DFT results

| compound | symmetry | functional | net moment [μB/atom] |
|---|---|---|---|
| RbRu2O6 | Fd-3m | r2SCAN meta-GGA | 0.0 |
| CoIBr | Cc | r2SCAN+U | 0.0 |
| ikaite (CaCO3·6H2O) | - | r2SCAN+D3 | 0.0 |
| ThGe2O6 | P-31m | r2SCAN meta-GGA | 0.0 |